{"compound": "adlayer of hfac on Al/Cu-terminated θ-CuAl2(101)", "system": "1.88 nm² cell, hfac: hexafluoroacetylacetonate", "method": "rev-vdW-DF2", "remark": "the surface itself rearranges", "eΦ at an adsorbate coverage of 0.5 per nm² [eV]": 4.76, "adsorbate Bader charge, averaged over the adlayer, at 0.5 adsorbates/nm² [e]": -2.64, "eΦ at an adsorbate coverage of 2.1 per nm² [eV]": 5.27, "adsorbate Bader charge, averaged over the adlayer, at 2.1 adsorbates/nm² [e]": -2.03, "eΦ at an adsorbate coverage of 2.7 per nm² [eV]": 5.43}